When the reaction [C6H6O3P]* + Ru(tmm)(CO)3 → [C6H6O3P]Ru(tmm)(CO)2* + CO (Ru(tmm)(CO)3 = tricarbonyl(trimethylenemethane)ruthenium) at a full inhibitor layer of phenylphosphonic acid (bound by PhPO3H2 + OH* → PC6H6O3* + H2O; 3.4 per nm²) on amorphous SiO2 with 4.1 OH per nm² (1.45 nm² cell, gas at 10 Pa) is calculated with transition-state theory on ωB97M-V//r2SCAN+rVV10 (remark: not checked against measurements; an unconfirmed saddle; one patch of a glass that a learned potential made; the slab has a lower form; with estimated vibrations), the Arrhenius activation energy referenced to the adsorbed state at 250 °C is 1.58 eV, the common logarithm of the forward reaction rate coefficient (per second, from the adsorbed state) at 250 °C is -3.3, the log10(k_rev/s⁻¹) at 250 °C is 8.2 and the lg of the reactive collision probability at the surface at 250 °C is -15.6. We ran r2SCAN+rVV10 on H2 adsorbed on amorphous HfO2 with 6.7 OH per nm², carrying the product of Mo(cht)(CO)3 → Mo(cht)(CO)2* + CO (1.19 nm² cell) (remark: one patch of a glass that a learned potential made; the precursor's own reaction is doubtful; the reference surface relaxed to a lower form) and found that its change in surface dipole moment per simulation cell upon adsorption (positive when its positive end faces outward) is -0.01 e Å, its zero-point energy correction to the adsorption energy is 0.07 eV and its adsorption entropy from harmonic vibrational frequencies at 250 °C and 1 bar is -82 J/(mol K). When the reaction [C6H5N]H* + Mn(iPr-amd)2 → [C6H5N]Mn(iPr-amd)* + HiPr-amd (Mn(iPr-amd)2 = bis(N,N'-diisopropylacetamidinato)manganese) at a full inhibitor layer of aniline (bound by aniline → C6H6N* + ½ H2; 4.5 per nm²) on clean (100)-oriented TiN surface (surface cell area 1.78 nm², p = 10 Pa) is calculated with transition-state theory on r2SCAN+rVV10 (remark: not checked against measurements; a structure isn't fully relaxed; from a constrained structure, not a true saddle; with estimated vibrations), the Arrhenius activation energy referenced to the adsorbed state at 250 °C is 4.99 eV, the lg(A/s⁻¹) for the forward reaction of the adsorbed reactant, T = 250 °C is 12.1, the common logarithm of the forward reaction rate coefficient (per second, from the adsorbed state) at 250 °C is -36.0 and the lg of the reactive collision probability at the surface at 250 °C is -50.9. We ran transition-state theory on optB88-vdW//r2SCAN+rVV10 on the reaction Ru(EtCp)2 → Ru(EtCp)* + EtCp* (Ru(EtCp)2 = bis(ethylcyclopentadienyl)ruthenium) at a full inhibitor layer of imidazole (bound by imidazole → C3H3N2* + ½ H2; 6.1 per nm²), less one molecule per cell, on clean Cu(111) surface (surface cell area 1.48 nm², p = 10 Pa) (remark: not checked against measurements; a surface atom is drawn up, over an unknown barrier; from a constrained structure, not a true saddle; its electronic state is in doubt; the final products' energy is unknown; with estimated vibrations) and found that its log₁₀ of the net reaction rate per surface site (s⁻¹) at 150 °C, side reactions ignored is -39.5, its log₁₀ of the net reaction rate per surface site (s⁻¹) at 250 °C, side reactions ignored is -32.1 and its log₁₀ of the net reaction rate per surface site (s⁻¹) at 350 °C, side reactions ignored is -27.0. When the reaction C3H4F3S* → C3H4F3* + S* at a full inhibitor layer of CF3C2H4SH (bound by CF3C2H4SH → C3H4SF3* + ½ H2; 5.7 per nm²) on bare Ru(0001) (1.57 nm² cell) is calculated with RPBE//r2SCAN+rVV10 (remark: r2SCAN+rVV10 missed its lab check on layers' densities and losses), the energy barrier is 1.03 eV. When tris(cyclopentadienyl)lanthanum adsorbed on a full inhibitor layer of butanethiol (bound by BuSH → C4H9S* + ½ H2; 6.1 per nm²), less one molecule per cell, on clean W(110) surface (supercell area of 1.48 nm²) is calculated with r2SCAN+rVV10 (remark: not checked against measurements; the reference layer relaxed to a lower form), the ΔE_ads for the molecularly adsorbed state (negative = stable) is -0.80 eV.